We ran HSE06 on the TiRh$_{3}$(0001) surface [P6$_{3}$/mmc, #194] (t$_{film}$ = 10.8 Å) and found that its electronic density of states near the Fermi level (within about 0.2 eV) is 0.535 states/eV per atom.
We ran HSE12 on the La$_{2}$GeS$_{5}$(100) surface [Pbam, #55] (t$_{film}$ = 3.9 Å) (remark: doubtful: it includes the strain energy of another functional's geometry) and found that its specific surface energy is 0.54 J m⁻².
We ran PBEsol on the HfPdGa$_{2}$(100) surface [Pnma, #62] (t$_{film}$ = 6.5 Å) (remark: doubtful) and found that its work function φ is 4.41 eV.
When V$_{\mathrm{Se}}^{0}$ (next to 2 Cr, 1 Cu and 1 Sb) in Cu$_{2}$Cr$_{3}$SbSe$_{8}$ [R$\bar{3}$m, #166] (calculated in a cell of 28 atoms) is calculated with r2SCAN+rVV10, the electronic density of states near the Fermi level (within about 0.4 eV) is 0.264 states/eV per atom, the degree of spin polarisation around E$_{F}$ is 30.12 %, the net magnetic moment of the simulation cell (spin only) is 17.08 μB and the maximum local spin moment is 3.109 μB.
When SrTiO3 [P21/m] is calculated with HSE06, the calculated direct band gap is 6.008 eV. Experimentally, SrTiO3 (cubic perovskite, Pm-3m) has a smallest direct gap of 3.75 eV (Γ-Γ).
When Co$_{\mathrm{Si}}$ in beta-NaFeO2-type magnesium silicon nitride (1 out of 8) is calculated with PBEsol, the net magnetic moment of the simulation cell (spin only) is 3 μB and the maximum local spin moment is 1.829 μB.
When Ga$_{\mathrm{Al}}$ (site 1 of 6) in Ni$_{3}$CuAl$_{6}$ [P3m1, #156] (x_Ga = 16.7%) is calculated with vdW-DF-cx, the electronic density of states near the Fermi level (within about 0.4 eV) is 0.225 states/eV per atom.
We ran HSE06 on CaBi [P4/mmm] and found that its calculated energy band gap is 0.00 eV.